Calculated properties

gas-phase dissociative electron attachment e⁻ + AlMe2(CH2Ph) → AlMe(CH2Ph)⁻ + CH3 / B2GP-PLYP-D3(BJ)//ωB97X-D3(BJ) (remark: not checked against measurements) / thermodynamic threshold (T = 0 K) 2.32 eV
non-crystalline In-Zn oxide of metal composition In:Zn = 5:1, In atom (bonded to 5 O; 3.94 Å from the defect) at interstitial H (charge +1; as a hydroxyl; nearest metals In at 2.4 Å, In at 2.5 Å, In at 2.6 Å, In at 2.8 Å and In at 3.3 Å) / DFT (r2SCAN) (remark: such values missed their lab check, which had only other elements; a learned potential made the glass) / quadrupole coupling constant C_Q of ¹¹⁵In 84 MHz / EFG asymmetry parameter η 0.42
alpha-MoSi2 in I4/mmm, r2SCAN structure / DFT-PBEsol / average Fermi velocity 6.11 ×10⁵ m/s
non-crystalline In-Ga oxide of metal composition In:Ga = 1:1, In atom (bonded to 6 O at 2.03 to 2.47 Å), quenched structure 3, no defects / DFT (r2SCAN) (remark: such values missed their lab check, which had only other elements; a learned potential made the glass) / quadrupole coupling constant C_Q of ¹¹⁵In 209 MHz / EFG asymmetry parameter η 0.46
elementary step CH2CNHC* + * → CH2CNC* + H* on Co(0001) / rev-vdW-DF2 (remark: not checked against measurements) / energy change of the surface reaction, each species adsorbed on its own 0.05 eV
an isolated pair of neutral P and Ru atoms, lowest electronic state found, head-on collision, by centre-of-mass energy / scalar-relativistic CCSD(T) (remark: not checked against measurements) / distance of closest approach r_0 at E = 1000 eV 0.535 angstrom / distance of closest approach r_0 at E = 3000 eV 0.3644 angstrom
amorphous In-Ga-Zn oxide (In:Ga:Zn = 2:3:1), In atom (bonded to 7 O; to 6 O without the defect; 3.94 Å from the defect) at interstitial H (charge -1; as H on metal; nearest metals Ga at 1.6 Å, In at 2.2 Å, Ga at 3.0 Å, Zn at 3.0 Å and Ga at 3.3 Å) / HSE06 on r²SCAN geometries (remark: such values missed their lab check, which had only other elements; a learned potential made the glass; usually not the lowest form at this charge; includes a lasting rearrangement of the glass) / quadrupole coupling constant C_Q of ¹¹⁵In -313 MHz
the reaction Mo(CH3C(CH2)(CH3)N)* → Mo* + CH3C(CH2)(CH3)N* on Mo(321) / RPBE//rev-vdW-DF2 (remark: an earlier saddle may be higher) / forward activation barrier from the adsorbed reactant 0.30 eV
elementary step AlHCl2* + * → AlHCl* + Cl* on Cu(111) / harmonic transition-state theory on rev-vdW-DF2 (remark: this method missed its lab check on barriers) / log10 of the forward rate constant in s⁻¹ at 200 °C 8.9 / log10 of the forward rate constant in s⁻¹ at 300 °C 9.5 / log10 of the forward rate constant in s⁻¹ at 400 °C 9.9 / 300 °C reverse rate constant per site at unit coverages, log10(k/s⁻¹) 12.0 / log10 of the reactive uptake coefficient per gas-surface collision at T = 300 °C 0.0
BaTiO3 (perovskite, 8 f.u.) with 1 Mg-for-Ti and 2 Ta-for-Ti substitutions, lowest-energy config. found, stress = 0, SG Cm, pseudocubic a ≤ b ≤ c / r²SCAN+rVV10 (remark: not checked against measurements; the cell is polar, so this may be a frozen ferroelectric's response; includes local shifts around the defects) / ionic polarization P_ion (nominal charges) 14.7 μC cm⁻²
amorphous In-Ga-Zn-O (In:Ga:Zn = 4:1:1), O atom (bonded to 3 In and 1 Zn; 3.18 Å from the defect) at an O vacancy holding one H (charge +1; as H on metal; the missing O was bonded to 4 In; nearest metals In at 2.0 Å, In at 2.3 Å, In at 2.6 Å, In at 2.6 Å and In at 3.5 Å) / DFT (r2SCAN) (remark: not checked against measurements; a learned potential made the glass; without the cell's charged background, about 0.2 eV higher per unit of positive charge; with the core hole its sign may differ) / O 1s BE shift (initial state only) vs. mean O BE of the defect-free film 0.23 eV / initial-state O 1s core-level shift (CLS) from the same atom's binding energy in the pristine structure 0.10 eV
cubic diamond (C), defect pair of the C self-interstitial and H at an interstitial site, most stable configuration of each charge state / DFT (r2SCAN) / (-1/0) level relative to the valence band maximum 3.69 eV / d(E_T − E_V)/dp, 0/-1 level 2 meV/GPa / linear pressure coefficient of E_CBM − ε(0/-1) 3 meV/GPa